Simulation summary

Task: estimate the r²SCAN+rVV10 with HSE06 band edges result for rhombohedral MgPSe3(0001) on cubic Si(111).
Answer: valence offset (film less substrate) -1.59 eV and conduction offset (film less substrate) 0.292 eV

Task: estimate the r²SCAN+rVV10 with HSE06 band edges result for Fm-3m CeO2(110) on I-42d CuInS2(110).
Answer: valence offset (film less substrate) -2.05 eV and conduction offset (film less substrate) 0.241 eV

Q: What does r²SCAN+rVV10 with HSE06 band edges give for cubic perovskite KTaO3(110) on tetragonal BaHfN2(001), coincidence cell 2?
A: The valence offset (film less substrate) is -3.54 eV and the conduction offset (film less substrate) is -2.25 eV.

Task: estimate the r²SCAN+rVV10 with HSE06 band edges result for Pmn21 Cu2MgSiSe4(010) on P63mc CdS(10-10).
Answer: valence offset (film less substrate) 0.599 eV and conduction offset (film less substrate) 0.524 eV

Q: What does r²SCAN+rVV10 with HSE06 band edges give for monoclinic ZrSe3(001) on tetragonal SnO2(100)?
A: The valence offset (film less substrate) is 3.06 eV and the conduction offset (film less substrate) is 1.15 eV.

Task: estimate the r²SCAN+rVV10 with HSE06 band edges result for Pnma MoO3(100) on P4mm PbTiO3(210).
Answer: valence offset (film less substrate) -2.63 eV and conduction offset (film less substrate) -2.28 eV

Q: What does r²SCAN+rVV10 with HSE06 band edges give for bixbyite Lu2O3(100) on cubic Lu2Ti2O7(100)?
A: The valence offset (film less substrate) is -0.522 eV and the conduction offset (film less substrate) is 0.922 eV.

Q: What does r²SCAN+rVV10 with HSE06 band edges give for tetragonal PrOCl(001) on tetragonal PbTiO3(100) (remark: 4f levels left out)?
A: The valence offset (film less substrate) is -2.59 eV and the conduction offset (film less substrate) is 0.448 eV.